Simulation summary

Formula  Space group  Functional  Remark  Net magnetic moment [μB per atom]
orthorhombic F2Sr  Pnma, orthorhombic  r2SCAN  -  0.0
3R-Se2W  -  r²SCAN+D4  -  0.0
tetragonal PrRh2Si2  I4/mmm, tetragonal  r2SCAN  4f moments left out  0.0
CaIn4Pb4  I4/mmm  r2SCAN  -  0.0
La2NiFeO6  C2/m  r2SCAN  -  0.0
Ba2CdWO6  I4/m  HSE06  -  0.0
MgHgPO4  P-1  r²SCAN+rVV10  -  0.0
orthorhombic InO4V  Cmcm, orthorhombic  r2SCAN  -  0.0
tetragonal MoO12Th3Y2  P4/nbm, tetragonal  r2SCAN  -  0.0
AlSbO4  I41md  HSE06  -  0.0
PtZnGe  Pnma  PBEsol  -  0.0
monoclinic S2Sb2Te  P2_1/c, monoclinic  r²SCAN+rVV10  -  0.0
hexagonal BaNi2O6Ra  P-6m2, hexagonal  r²SCAN+U  -  0.0
HfGeAs  P4/nmm  r2SCAN  -  0.0
hexagonal BaMo3Te3  P6_3/m, hexagonal  r2SCAN  -  0.0
triclinic InO8P2Tl5  P1, triclinic  r²SCAN+rVV10  -  0.0
tetragonal F2Mn2OSe2Sr2  I4/mmm, tetragonal  r2SCAN  -  0.0
HfTe2Se  P21/m  r²SCAN+rVV10  -  0.0
trigonal N3Sc2Ti  P-3m1, trigonal  r2SCAN  -  0.0
Bi2WO6  Fmm2  r²SCAN+D4  -  0.0
monoclinic F3SnTl  Cc, monoclinic  rev-vdW-DF2  -  0.0
orthorhombic Pb2Yb  Cmmm, orthorhombic  r2SCAN  -  0.0
Mn5Si3-type Si3Ti5  -  r2SCAN  -  0.0
rhombohedral Ni4P9Sn3  R3, rhombohedral  r2SCAN  -  0.0
monoclinic I4SiSr4  C2/m, monoclinic  r²SCAN+rVV10  -  0.0
orthorhombic CLu2O2Pt  Immm, orthorhombic  r²SCAN+rVV10  -  0.0
trigonal AlGeTe3  P-31m, trigonal  r²SCAN+D4  -  0.0
tetragonal CsHS  P4mm, tetragonal  r2SCAN  -  0.0
CsScTi2O6  Imm2  r2SCAN  -  0.0
Y3Os8B6  Fmmm  r2SCAN  -  0.0
monoclinic AsIMgSe2  C2/m, monoclinic  r²SCAN+rVV10  -  0.0
LiHf2VN4  I-4m2  PBEsol  -  0.0